DFT results

1. Al2O3 layer on the 4H-SiC(0001) surface, Al atom (bonded to 3 O at 1.77 to 2.17 Å and 1 C at 1.91 Å; 2.1 Å from the defect's centre; 0.9 Å into the amorphous Al2O3 from the interface at the C face (000-1) of 4H-SiC) at an O vacancy (charge +2; 1.8 Å into the amorphous Al2O3 from the interface at the C face (000-1) of 4H-SiC) in a stack: HSE06 ΔSCF (remark: atoms' shifts narrowly missed their lab check; one small model of the interface; includes a wider rearrangement of the stack; atoms move off their sites; the frozen core made Al's shifts 12% off in test molecules) core-level Al 2p binding-energy shift (relative to the mean line inside the amorphous Al2O3 without the defect) 0.71 eV
2. Be interstitial in a-TaC, relaxed from the largest voids, site-averaged: PBEsol on r²SCAN geometries (remark: not checked against measurements; a learned potential made the glass; the glass settled further at some sites) solution energy (against bulk Be) -0.79 eV
3. amorphous SiO2 surface with 4.1 OH groups per nm², band of the antisymmetric deformation of CH3 bonded to Si (4 modes per cell) at the reacting site after the step O-H* + SiMe3(NEt2) → O-SiMe2(NEt2)* + CH4, 1.5 nm² supercell: r²SCAN+rVV10 (remark: such values missed their lab check in r2SCAN+rVV10; one small patch, and a learned potential made the glass; the product may have lower forms) harmonic wavenumber (intensity-weighted mean) 1440 cm-1, harmonic wavenumber with D in place of H 1039 cm-1
4. Al substituting for Co at the coincidence interface of B20 CoSi(001) with Ti-terminated TiN(111), one solute atom per 1.15 nm², with TiN strained 1.5% and -2.4% to fit a 6:15 surface-cell match at 0° rotation: GGA-PBEsol (remark: the same calculation in r2SCAN missed its lab check; an idealized interface, with no sites tried inside the TiN; the interface was relaxed in a higher electronic state; the conductor would break within itself first) Rice-Wang change in the work of separation per solute atom (negative if embrittling) (solute on the TiN fracture surface) 1.10 eV
5. W(110)-(2×1) with 0.5 ML of O in threefold hollow sites, Si atom (in C3H9Si; bonded to 3 C, and to O of the surface) of the adsorbed product of the step SiMe3(NMe2) → SiMe3* + NMe2*, adsorption density 0.88 nm⁻²: PBEsol ΔSCF on r²SCAN+rVV10 geometries (remark: not checked against measurements; the product may have lower forms) core-level Si 2p3/2 binding-energy shift (relative to Si bonded to N and 3 C in gaseous SiMe3(NMe2), after adding the adsorbate-free surface's work function) 0.41 eV
6. non-crystalline InGaZnO4 with OH, rearranged, then with added HF at an areal density of 0.9 nm⁻², recoil ejection of GaF from the surface, 13.96 eV of recoil energy imparted along the outward normal to the entire GaF moiety, attached via 4 Ga–O bonds with its Ga lying 1.70 Å beneath the topmost atom, 1.16 nm² simulation cell, 0 K, single run: r²SCAN molecular dynamics (remark: a learned potential made the glass) gain in potential energy (at 10.3 fs) 1.13 eV, gain in potential energy (at 19.3 fs) 2.38 eV, gain in potential energy (at 31.3 fs) 3.90 eV, gain in potential energy (at 43.3 fs) 5.09 eV, gain in potential energy (at 58.3 fs) 6.41 eV, gain in potential energy (at 76.3 fs) 6.93 eV
7. HCl attack on the Hf-O bond of the cluster Hf(OH)3-OY(OH)2(H2O) representing doped or mixed HfO2, aqueous phase, via initial addition of the incoming ligand to the metal, 1 M etchant as a preformed complex, 3 added explicit waters: LC-ωPBE-D3(BJ)/SMD//B3LYP-D4 (remark: this method missed its lab check; includes the metal's uptake of water; the metal may hold too few waters; forms with a further bridge, which can be much lower, were left out) Gibbs energy of the second transition state relative to the separated reactants (Hf-O breaks, 25 °C) -97.5 kJ/mol, Gibbs energy of the product complex relative to the separated reactants (25 °C) -129.9 kJ/mol
8. the gas-phase protolysis SiHCl2OH + H2O → SiCl2(OH)2 + H2: PBE0-D3(BJ)//ωB97X-D3(BJ) (remark: the same calculation in ωB97M-V missed its lab check on activation energies) activation enthalpy at 298 K (from separated reactants, singlet path) 120.8 kJ/mol